IrCo2Pt (R-3m) by PBEsol+SOC → magnetic moment per atom 0.99 μB per atom
triclinic Y3CuAl3 intermetallic (P-1), Ge-on-Al substitution (Ge_Al) (next to 2 Al), 1 in 12 by r2SCAN → substitution energy -1.34 eV
BaAuO2 (R-3m), (11-20) surface, 8.4 Å film by r2SCAN → vacuum work function 4.55 eV
tetragonal Fe2Y3B2N3 (I4/mmm), (100) facet, 6.8 Å film by vdW-DF2 → vacuum work function 3.68 eV